Calculations on CuAg6Sb2 (copper silver antimonide) (space group P-62m, #189) with DFT (PBEsol) yield a volume of 18.9 Å³/atom.
Calculations on InCuTiCl6 (indium copper titanium chloride) (space group P312, #149) with WC yield a calculated band gap of 0.37 eV.
With HSE06 hybrid DFT, we obtain for Cr2GeN (space group P6_3/mmc, #194) (same cell size and shape as Ti2GeN) a largest spin moment on one atom of 3.090 μB.
With GAM, we obtain for PbCd2SiAs4 (space group I-42m, #121) a density of states within about 0.2 eV of the Fermi level of 0.206 states/eV per atom.
With DFT (PBEsol), we obtain for the Hf-Fe-Al compound HfFe4Al8 (space group I4/mmm, #139) (P = 2.5 GPa) a lattice constant a of 8.446 Å, a lattice constant c of 4.897 Å, a density of 5.873 g/cm³, a mean distance to the nearest neighbour of 2.514 Å, a shortest distance from Al to its first shell of neighbours of 2.457 Å and a longest distance from Al to its first shell of neighbours of 3.123 Å.
With HSE06 hybrid DFT, we obtain for CdPbAs2 (cadmium lead arsenide) (space group Ama2, #40) a density of states within about 0.4 eV of the Fermi level of 0.095 states/eV per atom.
With HSE12s, we obtain for Ca8Te3SeF8 (space group C2/m) (on the lattice of Ca8Te3SeH8) a calculated smallest direct gap of 2.547 eV.
Calculations on Cd2Mg4STe5 (space group P3m1, #156) with PET-MAD-S 1.6 (machine-learned potential) (remark: without LO-TO splitting) yield a top optical phonon of 272 cm-1.
With mBEEF, we obtain for Cs2SrF4 (cesium strontium fluoride) (space group I4/mmm, #139) a volume of 24.8 Å³/atom.
Calculations on Ta3NbW2C3 (tantalum niobium tungsten carbide) (space group P3m1, #156) with SCAN (remark: doubtful: it includes the strain energy of another functional's geometry) yield an energy of formation of -0.39 eV/atom.
Calculations on Cs4AuH3 (cesium gold hydride) (space group Fmmm, #69) (ordered variant in Fmmm) with TPSSh yield a calculated band gap of 2.65 eV.
Calculations on CdBe2ZnS4 (space group P3m1) with DFT-LDA yield a volume of 17.3 Å³/atom.
With SevenNet-l3i5 (machine-learned potential), we obtain for ordered AuIn0.5Ga0.5SeTe (space group C2, #5) an energy of formation of -0.27 eV/atom.
Calculations on the Mn-Pt-Fe compound MnPtFe4 (space group Cmmm, #65) with HSE06 hybrid DFT yield an energy of formation of -0.22 eV/atom.
Calculations on Al4B3P3As4 (space group R3m, #160) (+1.5% strain along [0001], no Poisson relaxation) with AK13 yield a mean electron mass of 0.23 m_e.
With PET-MAD-S 1.6 (machine-learned potential), we obtain for ε-InAu3 ([010], [100] shear strain component = +2.25%) an energy relative to the unstrained cell of 0.699 meV/atom and a shear stress of 0.516 GPa.
With PBE+U, we obtain for ordered Cs0.5Rb0.5VF4 (space group P4/nmm, #129) a net moment of 0.00 μB/atom.
Calculations on KBaHgSb (potassium barium mercury antimonide) (space group P-43m, #215) with PET-OMat-S+D3(BJ) (machine-learned potential) yield a volume of 35.3 Å³/atom.
With DFT (PBEsol), we obtain for HgCuNaSiS4 (space group I-4, #82) a volume of 21.1 Å³/atom.
With DFT (PBEsol), we obtain for Fe6Pd5Ni (space group Immm) (remark: without LO-TO splitting) a top optical phonon of 259 cm-1.
With r2SCAN meta-GGA, we obtain for the Co-Au compound CoAu3 (space group Pm-3m, #221) (remark: not the ground state; doubtful) a net moment of 0.51 μB/atom.
Calculations on an isolated sheet of ScGeBiTe4 (under an in-plane biaxial strain of +1.5%) with HSE06 hybrid DFT (remark: doubtful) yield an electron affinity of 5.07 eV.
With PBEsol+DMFT, we obtain for Pt3VSe6Te2 (space group P3m1, #156) (+2% strain along [11-20], no Poisson relaxation) a largest lasting moment of a d shell in the paramagnet of 2.094 μB and a largest instantaneous moment of a d shell of 2.499 μB.
With DFT (PBEsol), we obtain for the Ce-Mn-Ir compound Ce2MnIr2 (space group C2/m, #12) a density of states within about 0.4 eV of the Fermi level of 2.623 states/eV per atom and a largest spin moment on one atom of 3.106 μB.